Relaxed structures from a DFT study of SiH3SiHSiH3 adsorbed on Ni-terminated δ-Ni2Si(100) (axes b < a < c) precovered with 5.7 CO per nm²

They can include metastable forms and reference structures, such as a clean host or a free molecule. Learned potentials proposed many of the starting structures, and made any amorphous part.

A slab (C6H7Ni48O6Si27), relaxed in rev-vdW-DF2 with the first 32 atoms held:
94
Lattice="10.2355 0 0 -0.551 10.2207 0 0 0 25" pbc="T T F"
Ni 0.311 1.679 6
Ni 7.85 4.234 6
Ni 5.154 6.789 6
Ni 2.457 9.344 6
Ni 4.737 0.949 6.646
Ni 2.041 3.504 6.646
Ni 9.58 6.059 6.646
Ni 6.883 8.614 6.646
Si 9.008 0.055 6.872
Si 6.311 2.61 6.872
Si 3.615 5.165 6.872
Si 0.918 7.72 6.872
Si 2.542 1.332 7.232
Si -0.155 3.887 7.232
Si 7.384 6.443 7.232
Si 4.687 8.998 7.232
Ni 8.507 2.226 7.459
Ni 5.81 4.782 7.459
Ni 3.114 7.337 7.459
Ni 0.417 9.892 7.459
Ni 6.777 0.401 8.104
Ni 4.081 2.956 8.104
Ni 1.384 5.511 8.104
Ni 8.923 8.067 8.104
Ni 0.762 2.154 8.508
Ni 8.3 4.709 8.508
Ni 5.604 7.264 8.508
Ni 2.907 9.819 8.508
Ni 9.268 0.329 9.154
Ni 6.571 2.884 9.154
Ni 3.874 5.439 9.154
Ni 1.178 7.994 9.154
Si 5.01 1.225 9.294
Si 2.309 3.787 9.279
Si 9.847 6.35 9.316
Si 7.152 8.902 9.336
Si 8.759 2.486 9.726
Si 6.057 5.044 9.735
Si 3.356 7.596 9.739
Si 0.664 10.148 9.73
Ni 2.795 1.592 9.873
Ni 0.097 4.161 9.877
Ni 7.633 6.722 9.906
Ni 4.939 9.252 9.906
Ni 4.551 3.45 10.65
Ni 7.26 0.906 10.66
Ni 1.848 6.026 10.667
Ni 9.411 8.572 10.672
Ni 0.252 1.608 11.076
Ni 7.787 4.147 11.074
Ni 5.062 6.697 11.092
Ni 2.357 9.255 11.103
Ni 4.665 0.873 11.493
Ni 1.986 3.428 11.465
Ni 9.526 5.988 11.524
Ni 6.783 8.556 11.577
Si 2.458 1.239 12.131
Si 6.209 2.493 12.095
Si 10.026 3.806 12.126
Si 3.515 5.057 12.119
Si 7.313 6.311 12.137
Si 8.376 10.194 12.086
Si 0.794 7.599 12.193
Si 4.57 8.934 12.18
Ni 8.469 2.179 12.601
Ni 5.755 4.698 12.61
Ni 3.042 7.281 12.632
Ni 0.35 9.838 12.637
Ni 6.629 0.295 13.05
Ni 3.94 2.816 12.965
Ni 1.296 5.343 12.986
Ni 8.758 7.899 13.017
Si 6.872 8.467 14.04
C 8.795 2.562 14.299
C 5.904 4.728 14.373
C 3.159 7.498 14.383
C 0.454 10.155 14.376
H 6.192 1.11 14.45
H 5.936 7.385 14.49
C 3.717 2.494 14.688
C 1.317 4.952 14.713
H 8.761 5.682 15.23
Si 8.965 7.16 15.2
O 9.03 2.829 15.394
Si 6.219 10.218 15.433
O 1.042 0.171 15.502
O 5.991 4.701 15.521
O 3.188 7.648 15.525
H 0.128 7.499 15.604
O 3.583 2.245 15.804
O 1.393 4.66 15.823
H 5.028 9.807 16.224
H 7.789 0.697 16.254
H 8.109 7.683 16.324

A slab (C6H7Ni48O6Si27), relaxed in rev-vdW-DF2 with the first 32 atoms held:
94
Lattice="10.2355 0 0 -0.551 10.2207 0 0 0 25" pbc="T T F"
Ni 0.311 1.679 6
Ni 7.85 4.234 6
Ni 5.154 6.789 6
Ni 2.457 9.344 6
Ni 4.737 0.949 6.646
Ni 2.041 3.504 6.646
Ni 9.58 6.059 6.646
Ni 6.883 8.614 6.646
Si 9.008 0.055 6.872
Si 6.311 2.61 6.872
Si 3.615 5.165 6.872
Si 0.918 7.72 6.872
Si 2.542 1.332 7.232
Si -0.155 3.887 7.232
Si 7.384 6.443 7.232
Si 4.687 8.998 7.232
Ni 8.507 2.226 7.459
Ni 5.81 4.782 7.459
Ni 3.114 7.337 7.459
Ni 0.417 9.892 7.459
Ni 6.777 0.401 8.104
Ni 4.081 2.956 8.104
Ni 1.384 5.511 8.104
Ni 8.923 8.067 8.104
Ni 0.762 2.154 8.508
Ni 8.3 4.709 8.508
Ni 5.604 7.264 8.508
Ni 2.907 9.819 8.508
Ni 9.268 0.329 9.154
Ni 6.571 2.884 9.154
Ni 3.874 5.439 9.154
Ni 1.178 7.994 9.154
Si 5.01 1.225 9.294
Si 2.309 3.787 9.279
Si 9.847 6.35 9.316
Si 7.152 8.901 9.336
Si 8.759 2.487 9.726
Si 6.057 5.045 9.734
Si 3.356 7.596 9.739
Si 0.665 10.148 9.73
Ni 2.796 1.592 9.874
Ni 0.097 4.161 9.877
Ni 7.634 6.722 9.906
Ni 4.939 9.252 9.906
Ni 7.26 0.906 10.66
Ni 4.552 3.451 10.65
Ni 1.849 6.027 10.667
Ni 9.411 8.573 10.672
Ni 0.252 1.611 11.075
Ni 7.788 4.149 11.073
Ni 5.063 6.698 11.091
Ni 2.357 9.256 11.103
Ni 4.667 0.875 11.493
Ni 1.988 3.429 11.466
Ni 9.528 5.988 11.525
Ni 6.785 8.557 11.578
Si 2.46 1.241 12.132
Si 6.21 2.495 12.095
Si -0.206 3.808 12.127
Si 3.517 5.059 12.12
Si 7.316 6.312 12.138
Si 8.377 10.196 12.085
Si 0.796 7.601 12.193
Si 4.573 8.936 12.181
Ni 8.47 2.182 12.6
Ni 5.757 4.7 12.61
Ni 3.044 7.284 12.632
Ni 0.351 9.841 12.637
Ni 6.632 0.297 13.05
Ni 3.943 2.818 12.965
Ni 1.298 5.345 12.987
Ni 8.761 7.901 13.017
Si 6.875 8.47 14.041
C 8.78 2.587 14.296
C 5.903 4.735 14.373
C 3.161 7.513 14.382
C 0.437 10.172 14.373
H 6.199 1.114 14.452
H 5.939 7.39 14.494
C 3.723 2.493 14.689
C 1.325 4.959 14.715
H 8.77 5.693 15.239
Si 8.973 7.171 15.203
Si 6.785 0.004 15.433
O 8.998 2.873 15.39
O 1.008 0.202 15.498
O 5.988 4.713 15.522
O 3.189 7.672 15.522
H 0.136 7.513 15.602
O 3.592 2.243 15.805
O 1.405 4.669 15.825
H 7.813 0.704 16.244
H 5.049 9.819 16.236
H 8.119 7.699 16.326

A slab (C6H7Ni48O6Si27), relaxed in rev-vdW-DF2 with the first 32 atoms held:
94
Lattice="10.2355 0 0 -0.551 10.2207 0 0 0 25" pbc="T T F"
Ni 0.311 1.679 6
Ni 7.85 4.234 6
Ni 5.154 6.789 6
Ni 2.457 9.344 6
Ni 4.737 0.949 6.646
Ni 2.041 3.504 6.646
Ni 9.58 6.059 6.646
Ni 6.883 8.614 6.646
Si 9.008 0.055 6.872
Si 6.311 2.61 6.872
Si 3.615 5.165 6.872
Si 0.918 7.72 6.872
Si 2.542 1.332 7.232
Si -0.155 3.887 7.232
Si 7.384 6.443 7.232
Si 4.687 8.998 7.232
Ni 8.507 2.226 7.459
Ni 5.81 4.782 7.459
Ni 3.114 7.337 7.459
Ni 0.417 9.892 7.459
Ni 6.777 0.401 8.104
Ni 4.081 2.956 8.104
Ni 1.384 5.511 8.104
Ni 8.923 8.067 8.104
Ni 0.762 2.154 8.508
Ni 8.3 4.709 8.508
Ni 5.604 7.264 8.508
Ni 2.907 9.819 8.508
Ni 9.268 0.329 9.154
Ni 6.571 2.884 9.154
Ni 3.874 5.439 9.154
Ni 1.178 7.994 9.154
Si 4.99 1.234 9.31
Si 2.312 3.771 9.312
Si 9.847 6.341 9.284
Si 7.149 8.898 9.29
Si 8.761 2.481 9.745
Si 6.06 5.042 9.733
Si 3.352 7.606 9.749
Si 0.66 10.148 9.718
Ni 0.1 4.149 9.886
Ni 7.634 6.708 9.876
Ni 4.935 9.267 9.889
Ni 2.776 1.577 9.959
Ni 7.238 0.901 10.642
Ni 4.55 3.446 10.589
Ni 1.851 5.999 10.637
Ni 9.39 8.562 10.659
Ni 0.258 1.573 11.104
Ni 7.778 4.153 11.099
Ni 5.085 6.714 11.084
Ni 2.344 9.284 11.121
Ni 4.672 0.898 11.522
Ni 1.989 3.426 11.52
Ni 9.506 5.989 11.473
Ni 6.81 8.539 11.482
Si 6.231 2.518 12.099
Si 10.018 3.801 12.147
Si 3.523 5.065 12.078
Si 7.287 6.34 12.13
Si 0.817 7.605 12.111
Si 8.338 10.173 12.096
Si 4.595 8.937 12.152
Si 2.467 1.229 12.299
Ni 8.465 2.177 12.618
Ni 5.761 4.738 12.631
Ni 3.071 7.276 12.595
Ni 0.316 9.803 12.675
Ni 4.048 2.914 12.935
Ni 6.666 0.273 12.967
Ni 1.251 5.406 12.957
Ni 8.77 7.902 12.975
H 6.038 5.096 14.15
C 3.372 7.366 14.336
C 8.715 2.382 14.361
C 0.166 9.794 14.433
Si 2.893 2.106 14.635
C 8.382 7.48 14.648
Si 5 3.878 14.732
C 0.958 5.357 14.7
C 6.122 10.175 14.704
H 1.611 2.797 14.981
O 8.89 2.493 15.494
H 5.991 3.09 15.521
O 3.587 7.374 15.467
O 0.038 9.797 15.58
H 4.255 4.756 15.685
O 8.09 7.158 15.713
O 0.736 5.378 15.829
O 6.179 9.935 15.829
H 3.19 9.671 16.28
Si 3.474 0.881 16.569
H 4.679 1.495 17.198
H 2.308 1.015 17.489

A slab (C6H7Ni48O6Si27), relaxed in rev-vdW-DF2 with the first 32 atoms held:
94
Lattice="10.2355 0 0 -0.551 10.2207 0 0 0 25" pbc="T T F"
Ni 0.311 1.679 6
Ni 7.85 4.234 6
Ni 5.154 6.789 6
Ni 2.457 9.344 6
Ni 4.737 0.949 6.646
Ni 2.041 3.504 6.646
Ni 9.58 6.059 6.646
Ni 6.883 8.614 6.646
Si 9.008 0.055 6.872
Si 6.311 2.61 6.872
Si 3.615 5.165 6.872
Si 0.918 7.72 6.872
Si 2.542 1.332 7.232
Si -0.155 3.887 7.232
Si 7.384 6.443 7.232
Si 4.687 8.998 7.232
Ni 8.507 2.226 7.459
Ni 5.81 4.782 7.459
Ni 3.114 7.337 7.459
Ni 0.417 9.892 7.459
Ni 6.777 0.401 8.104
Ni 4.081 2.956 8.104
Ni 1.384 5.511 8.104
Ni 8.923 8.067 8.104
Ni 0.762 2.154 8.508
Ni 8.3 4.709 8.508
Ni 5.604 7.264 8.508
Ni 2.907 9.819 8.508
Ni 9.268 0.329 9.154
Ni 6.571 2.884 9.154
Ni 3.874 5.439 9.154
Ni 1.178 7.994 9.154
Si 4.998 1.231 9.304
Si 2.306 3.778 9.303
Si 9.84 6.34 9.293
Si 7.149 8.891 9.291
Si 8.763 2.482 9.738
Si 3.355 7.607 9.736
Si 0.656 10.143 9.732
Si 6.047 5.028 9.773
Ni 2.775 1.578 9.904
Ni 0.097 4.152 9.896
Ni 7.624 6.698 9.906
Ni 4.94 9.27 9.889
Ni 4.5 3.395 10.571
Ni 1.849 6.017 10.637
Ni 9.396 8.562 10.649
Ni 7.256 0.907 10.653
Ni 0.278 1.607 11.076
Ni 7.823 4.136 11.115
Ni 5.074 6.775 11.086
Ni 2.398 9.309 11.065
Ni 4.685 0.914 11.517
Ni 1.997 3.447 11.515
Ni 9.511 6.004 11.492
Ni 6.829 8.556 11.49
Si 6.241 2.504 12.146
Si 3.509 5.09 12.089
Si 0.815 7.621 12.105
Si 8.371 10.168 12.104
Si 2.507 1.295 12.211
Si 10.028 3.826 12.163
Si 7.297 6.357 12.194
Si 4.623 8.958 12.15
Ni 5.729 4.718 12.359
Ni 8.504 2.163 12.615
Ni 3.056 7.329 12.585
Ni 0.392 9.849 12.598
Ni 6.684 0.286 12.984
Ni 4.034 2.898 13.009
Ni 1.273 5.419 12.969
Ni 8.803 7.949 12.973
C 8.996 2.103 14.313
C 3.202 7.678 14.316
C 0.534 9.83 14.362
Si 4.985 4.313 14.509
C 1.022 5.306 14.717
C 8.522 7.716 14.703
C 6.033 10.205 14.726
Si 3.383 2.302 15.128
H 4.066 5.336 15.106
H 1.905 2.434 15.287
H 3.834 0.915 15.445
O 9.388 1.978 15.389
O 3.257 7.955 15.432
H 7.997 4.572 15.491
O 0.62 9.764 15.508
O 8.311 7.553 15.822
O 0.831 5.249 15.851
O 5.985 9.974 15.852
Si 6.72 4.088 16.092
H 3.914 3.119 16.301
H 6.87 2.67 16.526
H 6.365 4.943 17.262

A slab (C6H7Ni48O6Si27), relaxed in rev-vdW-DF2 with the first 32 atoms held:
94
Lattice="10.2355 0 0 -0.551 10.2207 0 0 0 25" pbc="T T F"
Ni 0.311 1.679 6
Ni 7.85 4.234 6
Ni 5.154 6.789 6
Ni 2.457 9.344 6
Ni 4.737 0.949 6.646
Ni 2.041 3.504 6.646
Ni 9.58 6.059 6.646
Ni 6.883 8.614 6.646
Si 9.008 0.055 6.872
Si 6.311 2.61 6.872
Si 3.615 5.165 6.872
Si 0.918 7.72 6.872
Si 2.542 1.332 7.232
Si -0.155 3.887 7.232
Si 7.384 6.443 7.232
Si 4.687 8.998 7.232
Ni 8.507 2.226 7.459
Ni 5.81 4.782 7.459
Ni 3.114 7.337 7.459
Ni 0.417 9.892 7.459
Ni 6.777 0.401 8.104
Ni 4.081 2.956 8.104
Ni 1.384 5.511 8.104
Ni 8.923 8.067 8.104
Ni 0.762 2.154 8.508
Ni 8.3 4.709 8.508
Ni 5.604 7.264 8.508
Ni 2.907 9.819 8.508
Ni 9.268 0.329 9.154
Ni 6.571 2.884 9.154
Ni 3.874 5.439 9.154
Ni 1.178 7.994 9.154
Si 5.002 1.24 9.303
Si 2.307 3.786 9.296
Si 9.855 6.339 9.328
Si 7.149 8.892 9.269
Si 8.753 2.488 9.733
Si 6.062 5.042 9.724
Si 3.358 7.6 9.742
Si 0.655 10.151 9.735
Ni 2.789 1.597 9.884
Ni 0.098 4.147 9.909
Ni 7.643 6.699 9.889
Ni 4.932 9.27 9.869
Ni 7.233 0.913 10.646
Ni 9.403 8.539 10.649
Ni 4.582 3.466 10.68
Ni 1.858 6.019 10.661
Ni 0.235 1.6 11.085
Ni 7.775 4.14 11.096
Ni 5.072 6.685 11.125
Ni 2.371 9.298 11.07
Ni 4.656 0.897 11.504
Ni 1.988 3.428 11.497
Ni 9.514 5.973 11.544
Ni 6.802 8.542 11.451
Si 2.439 1.244 12.147
Si 6.205 2.496 12.149
Si 3.536 5.084 12.077
Si 7.285 6.346 12.134
Si 4.618 8.928 12.118
Si 8.344 10.167 12.057
Si 10.011 3.799 12.182
Si 0.795 7.583 12.157
Ni 8.459 2.159 12.61
Ni 3.039 7.335 12.6
Ni 0.339 9.809 12.595
Ni 5.777 4.707 12.69
Ni 6.667 0.257 12.962
Ni 1.274 5.345 13.025
Ni 8.731 7.951 12.966
Ni 3.917 2.846 13.052
H 4.331 1.821 14.258
C 3.158 7.867 14.286
C 8.722 2.209 14.358
C 6.176 4.775 14.416
C 0.289 9.851 14.362
Si 2.777 4.519 14.452
C 8.206 7.813 14.649
C 6.436 0.086 14.706
H 9.246 5.021 15.173
Si 0.422 5.501 15.162
H 3.56 5.471 15.306
Si 3.368 2.478 15.363
O 3.186 8.278 15.363
O 8.908 2.196 15.495
O 6.459 4.757 15.533
O 0.213 9.846 15.512
H 0.511 6.923 15.606
H 2.366 1.442 15.691
O 7.786 7.742 15.718
O 5.719 10.215 15.841
H 1.069 4.737 16.3
H 4.345 2.693 16.468

A slab (C6H7Ni48O6Si27), relaxed in rev-vdW-DF2 with the first 32 atoms held:
94
Lattice="10.2355 0 0 -0.551 10.2207 0 0 0 25" pbc="T T F"
Ni 0.311 1.679 6
Ni 7.85 4.234 6
Ni 5.154 6.789 6
Ni 2.457 9.344 6
Ni 4.737 0.949 6.646
Ni 2.041 3.504 6.646
Ni 9.58 6.059 6.646
Ni 6.883 8.614 6.646
Si 9.008 0.055 6.872
Si 6.311 2.61 6.872
Si 3.615 5.165 6.872
Si 0.918 7.72 6.872
Si 2.542 1.332 7.232
Si -0.155 3.887 7.232
Si 7.384 6.443 7.232
Si 4.687 8.998 7.232
Ni 8.507 2.226 7.459
Ni 5.81 4.782 7.459
Ni 3.114 7.337 7.459
Ni 0.417 9.892 7.459
Ni 6.777 0.401 8.104
Ni 4.081 2.956 8.104
Ni 1.384 5.511 8.104
Ni 8.923 8.067 8.104
Ni 0.762 2.154 8.508
Ni 8.3 4.709 8.508
Ni 5.604 7.264 8.508
Ni 2.907 9.819 8.508
Ni 9.268 0.329 9.154
Ni 6.571 2.884 9.154
Ni 3.874 5.439 9.154
Ni 1.178 7.994 9.154
Si 5.005 1.227 9.255
Si 9.832 6.335 9.298
Si 2.307 3.809 9.401
Si 7.169 8.898 9.393
Si 8.752 2.495 9.706
Si 6.059 5.071 9.698
Si 3.38 7.6 9.676
Si 0.674 10.171 9.72
Ni 2.792 1.629 9.851
Ni 0.122 4.158 9.898
Ni 7.624 6.729 9.943
Ni 4.972 9.259 9.866
Ni 4.533 3.434 10.607
Ni 9.379 8.556 10.592
Ni 7.258 0.862 10.68
Ni 1.859 6.022 10.701
Ni 7.726 4.166 11.047
Ni 0.253 1.651 11.089
Ni 5.098 6.746 11.117
Ni 2.343 9.156 11.121
Ni 4.628 0.826 11.439
Ni 9.524 5.97 11.534
Ni 6.777 8.596 11.802
Ni 1.856 3.63 11.876
Si 3.656 5.127 11.888
Si 2.391 1.379 12.046
Si 6.212 2.529 11.959
Si 0.774 7.622 12.01
Si 4.485 8.811 12.004
Si 8.462 10.212 11.99
Si 9.785 3.779 12.059
Si 7.361 6.361 12.204
Ni 8.386 2.112 12.614
Ni 5.796 4.732 12.633
Ni 0.422 9.867 12.606
Ni 4.058 2.772 12.906
Ni 2.973 7.177 12.869
Ni 8.926 8.01 12.971
Ni 6.462 0.277 13.082
Ni 1.072 5.487 13.37
Si 2.443 9.537 13.499
C 1.587 3.585 13.744
C 6.297 8.848 13.812
H 2.857 8.17 14.223
Si 4.535 1.015 14.268
C 8.509 2.289 14.377
H 4.222 2.693 14.446
C 6.011 4.838 14.392
C 2.673 6.023 14.357
H 6.21 0.939 14.469
H 8.802 7.987 14.579
O 1.459 2.981 14.745
C -0.105 5.574 14.717
Si -0.258 9.14 14.676
O 6.169 8.188 14.773
O 3.127 5.806 15.412
O 8.556 2.439 15.517
O 6.175 4.873 15.53
H 9.338 10.212 15.493
O 9.441 5.478 15.628
H 0.683 8.404 15.582
H 4.396 0.872 15.76

A slab (C6Ni48O6Si24), relaxed in rev-vdW-DF2 with the first 32 atoms held:
84
Lattice="10.2355 0 0 -0.551 10.2207 0 0 0 25" pbc="T T F"
Ni 0.311 1.679 6
Ni 7.85 4.234 6
Ni 5.154 6.789 6
Ni 2.457 9.344 6
Ni 4.737 0.949 6.646
Ni 2.041 3.504 6.646
Ni 9.58 6.059 6.646
Ni 6.883 8.614 6.646
Si 9.008 0.055 6.872
Si 6.311 2.61 6.872
Si 3.615 5.165 6.872
Si 0.918 7.72 6.872
Si 2.542 1.332 7.232
Si -0.155 3.887 7.232
Si 7.384 6.443 7.232
Si 4.687 8.998 7.232
Ni 8.507 2.226 7.459
Ni 5.81 4.782 7.459
Ni 3.114 7.337 7.459
Ni 0.417 9.892 7.459
Ni 6.777 0.401 8.104
Ni 4.081 2.956 8.104
Ni 1.384 5.511 8.104
Ni 8.923 8.067 8.104
Ni 0.762 2.154 8.508
Ni 8.3 4.709 8.508
Ni 5.604 7.264 8.508
Ni 2.907 9.819 8.508
Ni 9.268 0.329 9.154
Ni 6.571 2.884 9.154
Ni 3.874 5.439 9.154
Ni 1.178 7.994 9.154
Si 5.012 1.224 9.322
Si 2.311 3.789 9.307
Si 9.84 6.348 9.322
Si 7.149 8.895 9.349
Si 8.763 2.497 9.732
Si 6.049 5.036 9.745
Si 3.354 7.589 9.745
Si 0.674 10.163 9.732
Ni 2.798 1.596 9.898
Ni 0.095 4.158 9.898
Ni 7.621 6.7 9.915
Ni 4.932 9.248 9.915
Ni 7.282 0.918 10.587
Ni 9.412 8.598 10.587
Ni 4.552 3.446 10.662
Ni 1.848 6.009 10.663
Ni 0.226 1.588 11.104
Ni 7.767 4.144 11.09
Ni 5.071 6.702 11.078
Ni 2.372 9.256 11.09
Ni 4.656 0.864 11.523
Ni 1.962 3.422 11.5
Ni 9.499 5.974 11.523
Ni 6.796 8.523 11.562
Si 6.201 2.482 12.132
Si 0.796 7.604 12.133
Si 8.339 10.15 12.148
Si 2.456 1.237 12.165
Si 9.989 3.796 12.166
Si 3.492 5.035 12.151
Si 7.315 6.366 12.21
Si 4.614 8.924 12.21
Ni 8.443 2.161 12.627
Ni 5.745 4.717 12.597
Ni 3.053 7.267 12.597
Ni 0.355 9.825 12.627
Ni 6.673 0.296 12.875
Ni 8.823 7.957 12.875
Ni 3.954 2.811 12.987
Ni 1.245 5.377 12.987
C 5.93 4.905 14.346
C 3.233 7.456 14.347
C 8.519 2.252 14.39
C 0.452 9.909 14.389
C 3.668 2.62 14.724
C 1.065 5.083 14.724
O 8.565 2.314 15.539
O 6.039 5.02 15.486
O 3.345 7.566 15.487
O 0.521 9.962 15.537
O 3.46 2.478 15.846
O 0.93 4.87 15.846
